{"formula": "bare Ir(111)", "case": "F atom (bonded to Ir of the surface) of the adsorbed product of the step WF6 → WF5* + F*, coverage 0.98 per nm²", "xc": "r2SCAN ΔSCF on r2SCAN+rVV10 geometries", "remark": "not checked against measurements; the product may have lower forms", "core-level F 1s binding-energy shift (relative to F bonded to W in gaseous WF6, after adding the adsorbate-free surface's work function) [eV]": -6.11, "initial-state part of the F 1s shift (relative to F bonded to W in gaseous WF6, after adding the adsorbate-free surface's work function) [eV]": -2.65, "final-state (screening) part of the F 1s shift (relative to F bonded to W in gaseous WF6, after adding the adsorbate-free surface's work function) [eV]": -3.46}